First-principles data

amorphous indium gallium zinc oxide with an atomic ratio of In:Ga:Zn = 3:2:1, Ga atom (neighbours O at 1.87, 1.90, 1.93, 1.97 and 1.98 Å; nearest metal In at 2.98 Å; 2.38 Å from the defect) at interstitial H (charge +1; as a hydroxyl; nearest metals Ga at 2.4 Å, In at 2.6 Å, Ga at 2.7 Å, Ga at 3.1 Å and Ga at 3.2 Å); r2SCAN ΔSCF (remark: not checked against measurements; a learned potential made the glass; includes a lasting rearrangement of the glass; without the cell's charged background, about 0.2 eV higher per unit of positive charge); Ga 2p core-level binding energy shift relative to the Ga average in the defect-free film: -0.11 eV